DFT results

formula, space group, case, method, remark, result
Ga3TeSeS, -, "Al dopant on a Ga site (AlGa) (next to 1 Ga, 1 S and 2 Te) in a sheet, Al doping level: 16.7%", HSE06, -, lattice constant a 3.832 Å; lattice constant b 19.78 Å; height between the outermost atoms 5.001 Å; mean distance from the doped site to its 4 nearest neighbours 2.497 Å; change in area per atom -0.112 %
Ra2YOsO6, "Fm-3m, no. 225", -, r²SCAN, not the ground state, largest spin moment on one atom 1.611 μB
HfPTe, "Immm, no. 71", "(010) facet, 11.1 Å thick", PBEsol, -, surface energy 0.49 J/m2
CaCuPtGe2, "I-4m2, no. 119", "neutral Ca vacancy (VCa), 25-atom cell, μi = μi(pure element)", PBEsol, -, formation energy 3.42 eV
orthorhombic Cu2GeSe3, Imm2, "Bi substituting for Se (next to 3 Cu and 1 Ge), 1 in 15", HSE06, -, density of states within about 0.4 eV of the Fermi level 0.142 states/eV per atom
LaTlSSe, "R3m, no. 160", -, rMS-RPBEl, doubtful: it includes the strain energy of another functional's geometry, formation energy -1.47 eV/atom
CuHg2GaTe4, "I-42m, no. 121", "P dopant on a Te site (PTe), site fraction 1/16", PBEsol, -, substitution energy 0.50 eV
InSbSe, "Pm, no. 6", "sheet, number of layers: 2", PBEsol+D3, doubtful, ionization energy 4.71 eV
SnGe2, "Cm, no. 8", "Sb dopant on a Ge site (SbGe) (site 6 of 8), site fraction 1/24", BLYP, doubtful: it includes the strain energy of another functional's geometry, substitution energy 0.28 eV
Cd4AsSe2I, "I-42m, no. 121", "neutral Cd vacancy (VCd), 32-atom cell, μi = μi(pure element)", r2SCAN+D3(BJ)-ATM, doubtful: it includes the strain energy of another functional's geometry, formation energy 3.07 eV
In3GaAs2Sb2, Pmm2, "Sn substituting for Sb, 1 in 8", HSE06, -, calculated gap between filled and empty levels 0.000 eV
LaRu2GeN, "Cmcm, no. 63", "(100) facet, 7.9 Å thick", PBEsol, -, surface energy 1.87 J/m2
Cd5HgO6, "C2/m, no. 12", "(010) facet, 10.0 Å thick", HSE06, doubtful: it includes the strain energy of another functional's geometry, surface energy 1.36 J/m2
Au4Cu3, "I4/mmm, no. 139", "(100) facet, 5.8 Å thick", r²SCAN, doubtful, density of states within about 0.2 eV of the Fermi level 0.241 states/eV per atom
Na3Ba3PBi2, "P31m, no. 157", "neutral interstitial P (P_i), calculated in a cell of 27 atoms", DD-PBE0, doubtful, calculated widest gap near the Fermi level 0.529 eV; calculated gap between filled and empty levels 0.529 eV
Ga12Al6O2N13As3, "Cm, no. 8", dopants on nearby sites, LDA, -, density of states within about 0.4 eV of the Fermi level 0.097 states/eV per atom
CeRuAsO, "P4/nmm, no. 129", "(101) facet, 10.8 Å thick", r²SCAN, -, density of states within about 0.2 eV of the Fermi level 1.716 states/eV per atom; spin polarisation near the Fermi level 83.74 %; largest spin moment on one atom 0.665 μB
GdRhSi, "Pnma, no. 62", "(110) facet, 3.7 Å thick", r²SCAN, -, calculated band gap 0.00 eV
Ca2ScPt7P3, "I-4m2, no. 119", -, HSE06, -, density of states within about 0.4 eV of the Fermi level 0.251 states/eV per atom
NiAgCu2, I4/mmm, "(100) surface, 5.6 Å film", r2SCAN+rVV10, -, work function 4.69 eV
TaW2B4, "Immm, no. 71", -, TM, doubtful: it includes the strain energy of another functional's geometry, formation energy -0.57 eV/atom
CaSeO4, "Cmce, no. 64", "S dopant on an O site (SO) (site 1 of 3), site fraction 1/16", optB88-vdW, doubtful: it includes the strain energy of another functional's geometry, substitution energy 2.36 eV
MgY3Sc3Se8, R-3m, -, mBEEF, -, density of states within about 0.4 eV of the Fermi level 0.299 states/eV per atom
MgHf4S8, "C2/m, no. 12", "neutral Hf vacancy (VHf) (site 2 of 2), calculated in a cell of 26 atoms", AM05, -, density of states within about 0.4 eV of the Fermi level 0.035 states/eV per atom